r2SCAN+rVV10//rev-vdW-DF2 gives Ru(chd)(CO)3 adsorbed on Ru(10-15) precovered with 5.9 NH per nm² (1.69 nm² cell, chd: 1,3-cyclohexadiene) (remark: the same calculation in rev-vdW-DF2 missed its lab check on clean surfaces; the layer rearranges into a higher form than its reference, and a lower one may exist; an adsorbed state may be short-lived; the search may have missed a lower arrangement of the layer) a ΔE_ads (negative for stable adsorption) of -3.20 eV.
a mean-field microkinetic model on r2SCAN+rVV10//rev-vdW-DF2 (worse than guessing on published processes) gives thermal ALD of Mo on Mo(111) from MoO2Br2, then O2, then H2 (doses: 10 Pa for 2 s then 100 Pa for 10 s then 100 Pa for 10 s, with 5 s purges) (remark: this model missed its lab check; a real surface may go on oxidising; saturation is unsure, as dense layers rebuild the surface; self-limited growth, with solid MoO2 favoured; the cycles swing, perhaps falsely, and their mean is taken) a net Mo growth per cycle at 400 °C of 0.43 atoms/nm².
LC-ωPBE-D3(BJ)/SMD//B3LYP-D4 gives W-O bond breaking by H3PO4(aq) in WO3 modeled as a WO2(OH)-OWO2OH cluster (no further explicit waters, etchant at 1 mol/L, a path on which the metal first binds the new group) (remark: this method missed its lab check; rough, as its top isn't a saddle; the metal has fewer neighbors than in many solids, so may react far more easily than its film; the metal may hold too few waters; ωB97M-V's barriers on metals are below measured ones; forms with a further bridge, which can be much lower, were left out) a ΔG‡(25 °C, largest rise from reactants or any earlier minimum) of 31.2 kJ mol⁻¹ and a log10 of the per-bond transition state theory rate in s⁻¹ at 25 °C in 1 M etchant of 7.3.
DD-PBE0 on HSE06 geometries gives the Si–Ca complex (Si_Ga–Ca_Ga) in wurtzite GaN (charge +1, spin 1/2, about C1 symmetry, nucleus: Si with 4 N at 1.73 to 1.80 Å, part of the defect, 5.36 Å from the atom with the most spin) a Voronoi spin population of the atom of 0.000 electrons.
r2SCAN on HSE06 geometries gives Hg on C's site in C (Fd-3m) (charge +1, spin 3/2, about Td symmetry, nucleus: C with 4 C at 1.54 to 1.56 Å, 2.56 Å from the atom with the most spin, mean of 12 alike) (remark: in a test radical the isotropic part was over 25% off the all-electron value) an isotropic HFCC for ¹³C of 3.86 MHz and an anisotropic ¹³C HFC A_aniso (A∥ = A_iso + 2A_aniso) of -0.38 MHz.
harmonic transition-state theory on rev-vdW-DF2 predicts that the elementary step Ir(cyclo[CCHCHCHCH])(C2H4)2(ads) → Ir(C2H4)2(ads) + cyclo[CCHCHCHCH](ads) on the Ir(100) surface (remark: this method missed its lab check on barriers; an adsorbate's ring lies on the surface, and has nearly left its metal) has a base-10 logarithm of the forward reaction rate constant in s⁻¹ at 200 °C of 7.9, a base-10 logarithm of the forward reaction rate constant in s⁻¹ at 300 °C of 8.8 and a base-10 logarithm of the forward reaction rate constant in s⁻¹ at 400 °C of 9.4.
transition-state theory on rev-vdW-DF2//r2SCAN+rVV10 predicts that the reaction O-H* + O-B(OH)2* → (O)2B(OH)* + H2O (condensation; following O-H* + BCl3 → O-BCl2* + HCl and then O-BCl2* + H2O → O-BCl(OH)* + HCl and then O-BCl(OH)* + H2O → O-B(OH)2* + HCl; the grafted B is bonded to one O of the surface) on amorphous SiO2 with 4.1 OH/nm² (1.45 nm² slab cell) (remark: not checked against measurements; one patch of a glass that a learned potential made) has a log10 of k in 1/s for the activated step at a temperature of 100 °C of 4.3, a log10 of k in 1/s for the activated step at a temperature of 200 °C of 6.0, a log10 of k in 1/s for the activated step at a temperature of 300 °C of 7.0 and a log10 of k in 1/s for the activated step at a temperature of 400 °C of 7.8.
r2SCAN on r2SCAN+rVV10 geometries gives reacted SiMe3Cl (split into C3H9Si (on O) and Cl (on Ga)) on pristine β-Ga2O3(010) (adsorbed at a surface density of 0.73 × 10¹⁴ per cm²) (remark: the surface is metastable, as it has a lower form; other products may be lower) a ΔE_vac (adsorbate-covered minus adsorbate-free surface) of -0.64 eV.